Calculated properties

hybrid DFT (HSE06) gives Hf₃C₂N (No. 164) (remark: without LO-TO splitting) a highest phonon wavenumber at q = 0 (without LO–TO splitting) of 674 cm^-1. PET-MAD-S 1.6 (machine-learned potential) predicts that MgPd₅Cd₂ (No. 139) (remark: without LO-TO splitting) has a highest phonon wavenumber at q = 0 (without LO–TO splitting) of 258 cm^-1.